Simulation summary

SCAN gives NiP2 (P21/c) (remark: doubtful: it includes the strain energy of another functional's geometry) a ΔE relative to the pyrite structure of 114.6 meV atom⁻¹.